First-principles data

- inward diffusion of H at the Co/Si-terminated CoSi(100) surface, the most weakly bound atom of an adsorbed layer of 10.3 H atoms/nm² (8 per cell), with the others left on the surface, from its most stable site up to 2.15 Å deep to that 2.15 to 4.3 Å deep: RPBE on rescaled rev-vdW-DF2 geometries (remark: not checked against measurements; metastable, as a structure with two adatoms bonded lies lower; a lower minimum on the outer side makes the barrier from there higher; not the effective barrier, as the route passes a lower minimum that would trap the atom) transition-state energy relative to the initial state, excluding zero-point energy 0.53 eV